## rhombohedral ordered Mg$_{0.5}$Zn$_{0.5}$O (R$\bar{3}$m)
DFT (r2SCAN) results
density: 5.315 g/cm³
mean distance to the nearest neighbour: 2.109 Å
lattice constant a: 3.001 Å
lattice constant c: 14.62 Å
mean distance from the Zn site to its 6 nearest neighbours: 2.137 Å

## monoclinic InBiSb$_{2}$O$_{6}$ (Pc)
DFT (r2SCAN) results
formation energy: -1.4 eV per atom

## CaZn2In (P4/mmm)
AM05 results
density of states within about 0.2 eV of the Fermi level: 0.519 states/eV per atom

## trigonal ordered Mg$_{0.75}$Zn$_{0.25}$O (P3m1), under uniaxial strain of -1% in the [0001] direction
PBEsol0 results
calculated band gap: 4.5 eV